{"compound": "a free-standing (001) film of 6 cation layers cut from polar orthorhombic (Pca21) Hf0.5Zr0.5O2", "system": "polar axis c, Hf and Zr in alternate planes, 1×2 cell, with 2 × (OH⁻ added on the positive face and H⁺ added on the negative face), doped with 2 Ga for Hf and 1 O vacancy per 53 Å² cell, dopants in the outermost cation layer at the polarization's positive face", "method": "r²SCAN on r²SCAN+rVV10 geometries", "remark": "not checked against measurements; sensitive to the arrangement of H", "change on doping in the vacuum-level step (polarization's positive face minus polarization's negative face) [eV]": 0.10}
{"compound": "slab model of the orthorhombic Pca21 HfO2 (010) surface (free-standing, 6 cation layers)", "system": "polar axis c, 2×1 cell, bare, doped with 2 La for Hf and 1 O vacancy per 53 Å² cell, dopants in the middle layers", "method": "r²SCAN+rVV10", "remark": "not checked against measurements; includes the doped film's leaving its phase; its sign can depend on which middle layer the dopants took", "change on doping in the vacuum-level step (face with the higher vacuum level before doping minus face with the lower vacuum level before doping) [eV]": -1.73}